Simulation summary

At the GW (G₀W₀@PBE) level, zincblende GeSi in F-43m shows a calculated minimum direct band gap of 2.122 eV.
At the MS2 level, AlIn3SbP3 in R3m shows a calculated minimum direct band gap of 0.645 eV.
According to LDA, Al3As2P in P3m1 has a calculated minimum direct band gap of 2.171 eV.
According to r2SCAN, Cd2F6Hg in P-3m1 (under biaxial strain of +3% in the (0001) plane) has a calculated minimum direct band gap of 2.604 eV.
At the HSE06 level, platinum disulfide in P-3m1 (-1.5% axial strain in the [11-20] direction) shows a calculated minimum direct band gap of 1.375 eV.
At the PBEsol level, Cu2HgS4Ti in I-42m shows a calculated minimum direct band gap of 0.443 eV.
According to PBEsol, CdO7Zn6 in Imm2 (under biaxial strain of +1.6% in the (010) plane) has a calculated minimum direct band gap of 0.277 eV.
At the HSE06 level, calcium telluride in Fm-3m (constrained to the SrTe lattice) shows a calculated minimum direct band gap of 3.272 eV.